{"compound": "K₂SrNiN₆O₁₂", "space_group": "Fm3̄, #202", "system": "neutral N vacancy (V_N), 44-site supercell", "method": "HSE06", "remark": "doubtful: the run may have ended in a false, metastable or unconverged electronic or spin state", "theoretical largest energy gap near the Fermi level [eV]": 2.834, "theoretical ε(lowest unoccupied) − ε(highest occupied) [eV]": 2.834, "net μ_spin per cell [Bohr magnetons]": 3}
{"compound": "Ni2GeO4", "space_group": "Fd-3m", "system": "Br substituting for O, 1 in 16", "method": "r2SCANh", "theoretical largest energy gap near the Fermi level [eV]": 0.793, "theoretical ε(lowest unoccupied) − ε(highest occupied) [eV]": 0.793, "net μ_spin per cell [Bohr magnetons]": 15, "maximum local spin moment [Bohr magnetons]": 1.717}
{"compound": "KLaTi2O6", "space_group": "C2/m", "system": "neutral O vacancy (4-fold site), 30-atom cell", "method": "DD-r2SCANH", "theoretical largest energy gap near the Fermi level [eV]": 3.484, "theoretical ε(lowest unoccupied) − ε(highest occupied) [eV]": 2.880}
{"compound": "In2SeS", "space_group": "P-3m1", "method": "HSE06", "theoretical largest energy gap near the Fermi level [eV]": 1.454, "theoretical ε(lowest unoccupied) − ε(highest occupied) [eV]": 1.454}